Computed values

HSE06 gives Zr2O2SeS (P4mm) a computed bandgap of 1.50 eV.
r²SCAN predicts that ZnZr(BO3)2 (R-3) has a computed bandgap of 4.58 eV.
r²SCAN gives PbTeO3 (Cc) a computed bandgap of 3.10 eV.
HSE06 predicts that Tb3CuGeO7 (P63) (remark: 4f levels left out) has a computed bandgap of 3.54 eV.
GW (G₀W₀@r2SCAN) gives rock-salt RbCl (start: r²SCAN) a computed bandgap of 8.32 eV. Measurements on it find a band gap of 8.2 eV (rocksalt, 80 K, direct, Γ15(3/2)-Γ1 interband threshold, optical absorption).
HSE06 gives NaPb2BiO6 (R3) a computed bandgap of 1.56 eV.
PBEsol predicts that Y2PdAg (Fm-3m) has a computed bandgap of 0.00 eV.
HSE06 gives Rb2HfSe3 (R-3) a computed bandgap of 2.86 eV.